Simulation summary

[rev-vdW-DF2] SiCl2I adsorbed on Si-terminated NbSi2(10-12): Bader charge on the adsorbate (net) = -0.46 e, ΔWF on adsorption, 1.53 nm² per adsorbate = 0.19 eV, highest harmonic vibrational frequency of the adsorbate = 476 cm^-1
[r²SCAN+rVV10] silver cluster (n = 4) on a bare GaAs(110) substrate, lowest heaped or upright form: d_min(Ag-Ag) in the cluster = 2.61 Å, closest contact with a surface As atom = 2.50 Å, net Bader charge of the cluster = 0.07 e, net spin magnetisation of the cluster by Hirshfeld partitioning = 0.0 μ_B, energy to detach the cluster from the support with its shape held frozen (positive if bound) = 3.73 eV
[transition-state theory on rev-vdW-DF2//r²SCAN+rVV10] pristine W(110), reaction C4H9* + NH3 → C4H10 + NH2* at a full inhibitor layer of butanethiol (bound by BuSH → C4H9* + S* + ½ H2; 2.7 per nm²), 1.48 nm² cell, gas at 10 Pa (remark: r2SCAN+rVV10 missed its lab check on layers' densities and losses): log10 of the backward rate constant (s⁻¹) at 250 °C = -4.0, k_B T² d ln k_des/dT for the gaseous product at 250 °C = 0.35 eV, log10 of the rate coefficient for desorption of the gaseous product in s⁻¹ at 250 °C = 12.2, decadic logarithm of the reaction probability per incident molecule at 250 °C = -9.2
[LDA on r²SCAN+rVV10 geometries] unsupported (101) nanosheet comprising 5 cationic layers of t-Hf0.5Zr0.5O2 (P42/nmc), indexed on a 3.6 × 3.6 × 5.2 Å cell, Hf and Zr in alternate planes, with 4 × (O replaced by NH) on each face per 45 Å² cell (remark: not checked against measurements): surface energy (mean of both faces, relative to the crystal and free NH3 and H2O at 0 K) = 2.91 J/m2, energy with respect to the bulk monoclinic (P21/c) phase and isolated NH3 and H2O molecules at 0 K = 904.3 meV per cation, E_rel of the parent crystal (reference: bulk monoclinic P21/c) = 84.7 meV per cation, reaction energy ΔE per replacement of O with NH on the pristine film, consuming NH3 and releasing H2O (negative if favourable) = 1.033 eV
[r2SCAN] interstitial Sr impurity in hydrogenated silicon nitride dielectric (amorphous SiN:H, [H] = 20 at.%), charge 0, mean over cells' lowest sites (remark: not checked against measurements; the glass is a bond-switching model; the guest binds to a flaw of the glass in some cells): formation energy in the Sr-rich limit (bulk Sr reference) = -2.51 eV, E_sol (ref. free Sr atom) = -4.34 eV
[r2SCAN] normal O site near the interface of an amorphous Al2O3 film on amorphous In3GaZn2O8, 5.2 Å into the amorphous Al2O3 from interface 2, total charge +1, reaction: O-H → H on another O, sought towards the channel's middle (remark: one path at one site in one model; not checked against measurements): activation energy of the forward reaction = 0.10 eV, barrier height for the reverse reaction = 0.13 eV, energy change of the reaction (products minus reactants) = -0.02 eV
[ωB97M-V//r²SCAN+rVV10] amorphous Al2O3 with 7.2 F per nm², with adsorbed CF4, coverage 0.90 per nm², intact (remark: not checked against measurements; one small patch, and a learned potential made the glass; the surface is metastable, as it has a lower form): adsorption energy, negative when adsorption is favourable = -0.39 eV
[HISS] O vacancy near the interface of amorphous HfO2 on one-layer WSe2, 6.3 Å into the amorphous HfO2 from interface 2, at a site bonded to 3 Hf (remark: one site in one model; a metastable level in HSE06; the glass itself may hold the carrier; the same calculation in HSE06 missed its lab check): thermodynamic charge transition level ε(+1/0) relative to the valence band maximum of monolayer WSe2 = 1.41 eV